Calculated properties

Cs2CuScCl6 [Fm-3m] was studied in r²SCAN+rVV10, where its m_e* equals 7.80 m0.
Ba2GdPuO6 [Fm-3m] was studied in r²SCAN+U, where its ⟨q_Bader⟩(Ba) equals 1.60 e, its ⟨q_Bader⟩(Gd) equals 2.11 e, its ⟨q_Bader⟩(Pu) equals 2.57 e and its ⟨q_Bader⟩(O) equals -1.31 e.
Within r²SCAN+rVV10, monoclinic C4H12N2O8SeU [C2/m, no. 12] is found to have a first-neighbor distance r(H–C) of 1.09 Å, a first-neighbor distance r(N–O) of 1.22 Å, a first-neighbor distance r(N–C) of 1.49 Å, a first-neighbor distance r(O–Se) of 1.69 Å and a first-neighbor distance r(U–O) of 1.79 Å.
orthorhombic Nb3Mn [Immm, no. 71] was studied in r2SCAN, where its modulus of rigidity (G) equals 46.8 GPa, its tensile modulus equals 125 GPa, its ν equals 0.33, its ρ equals 8.21 g/cm³, its bulk modulus −V(∂P/∂V) equals 125 GPa and its universal anisotropy index (5G_V/G_R + K_V/K_R − 6) equals 0.35.
tetragonal BaSrCu2O4 [P4/mmm, no. 123] was studied in r²SCAN+U, where its mean Bader atomic volume of barium equals 22.3 Å³, its mean Bader atomic volume of strontium equals 15.3 Å³, its mean Bader atomic volume of copper equals 12.3 Å³ and its mean Bader atomic volume of oxygen equals 12.7 Å³.
CsNaPtH6 [P312] was studied in r2SCAN, where its first-neighbor distance r(Pt–H) equals 1.63 Å, its first-neighbor distance r(Na–H) equals 2.31 Å and its first-neighbor distance r(Cs–H) equals 2.92 Å.
trigonal LaYCu2GeSi [P3m1, no. 156] was studied in r2SCAN, where its bulk modulus K equals 92 GPa.
hexagonal Ti2RhPdGa2 [P-6m2, no. 187] was studied in r2SCAN, where its ⟨q_Bader⟩(Ti) equals 1.21 e, its ⟨q_Bader⟩(Rh) equals -1.28 e, its ⟨q_Bader⟩(Pd) equals -1.08 e and its ⟨q_Bader⟩(Ga) equals -0.03 e.
triclinic Tl2U3O8(TeO3)2 [P-1, no. 2] was studied in HSE06, where its calculated bandgap energy equals 3.81 eV.
Within r2SCAN, tetragonal Zr2CrNi9 [P4/mmm, no. 123] is found to have a bare Drude plasma energy of 2.73 eV, a minimum unscreened plasma energy over polarizations of 2.18 eV, a lowest plasmon energy of 14.95 eV, a solar absorptance at zero transmittance of 39 %, a T_vis of a 10 nm film of 11 % and a bandwidth of hyperbolic dispersion of 0.00 eV.
tetragonal MnRh4Al5 [P4/mmm, no. 123] was studied in r2SCAN, where its C11 equals 318 GPa, its C12 equals 97.2 GPa, its C13 equals 129 GPa, its C33 equals 240 GPa, its C44 equals 125 GPa and its C66 equals 116 GPa.
Hf(SeO3)2 [P21/c] was studied in r2SCAN, where its C46 equals 32.1 GPa.
hexagonal KBeAs [P-6m2, no. 187] was studied in r2SCAN, where its electron DOS effective mass equals 1.4 m0, its effective DOS N_c (T = 300 K) equals 4e+19 per cm³, its spacing of the two lowest CBs equals 2.24 eV, its m_h equals 0.53 m0, its valence-band density-of-states effective mass equals 1.7 m0 and its effective density of states at the valence band edge at 300 K equals 5.6e+19 per cm³.
orthorhombic Ta4Ir5In [Pmmm, no. 47] was studied in r2SCAN, where its electron occupation of the 5p subshell per indium atom equals 2.3 and its barycentre of the filled part of the In 5p band referenced to the Fermi energy equals -4.43 eV.
Within r²SCAN with spin–orbit coupling, tetragonal Sc5Co2Sb [I4/mcm, no. 140] is found to have an orbital moment of Co for c-axis magnetisation of 0.051 Bohr magnetons and an orbital contribution to the Co magnetic moment with spins oriented along the a axis of 0.041 Bohr magnetons.
rhombohedral BiSb2As [R3m, no. 160] was studied in r²SCAN+rVV10, where its density of states at the Fermi energy equals 0.17 per eV per atom.
BaP2TeO8 [R32] was studied in r²SCAN shifted to the HSE06 gap, where its RI at 589 nm (polarization ⊥ c) equals 1.95 and its index of refraction for c-polarized light (589 nm) equals 1.99.
tetragonal Rb2KCd2Cl7 [I4/mmm, no. 139] was studied in r²SCAN+rVV10, where its formation energy equals -1.88 eV/atom.
Cu2Sb-type MnFeAs was studied in r2SCAN, where its C11 equals 144 GPa, its C12 equals 77.7 GPa, its C13 equals 54.4 GPa, its C33 equals 217 GPa, its C44 equals 46.8 GPa and its C66 equals 72.3 GPa.
Within r2SCAN, tetragonal RbAcMo2O8 [P4/nnc, no. 126] is found to have a first-neighbor distance r(Mo–O) of 1.77 Å, a first-neighbor distance r(Ac–O) of 2.59 Å and a first-neighbor distance r(Rb–O) of 3.08 Å.
orthorhombic CoAl2 [Fddd, no. 70] was studied in r2SCAN, where its ratio of absorption cross-section to particle volume for a small sphere suspended in water at wavelengths of 400 to 700 nm equals 13 μm²/μm³ and its ratio of absorption cross-section to particle volume for a small sphere suspended in water at wavelengths of 700 to 1350 nm equals 7.7 μm²/μm³.
monoclinic Sr2Al2SiO7 [P21, no. 4] was studied in r²SCAN with spin–orbit coupling, where its valence-band spin splitting Δ_v equals 12 meV, its linear spin-splitting coefficient for holes equals 0.07 eV Å and its conduction-band spin splitting equals 0.00 meV.
Within r2SCAN, rhombohedral TaNb2Mn9 [R-3m, no. 166] is found to have a logarithmic derivative of the magnetic moment with respect to volume of 2.06 and a bulk modulus −V(∂P/∂V) of 82.5 GPa.
tetragonal Y2Pd3ZnAl4 [P-4m2, no. 115] was studied in r2SCAN, where its bandwidth of hyperbolic dispersion equals 0.00 eV and its average imaginary part of the interband relative permittivity (800–2500 nm) equals 36.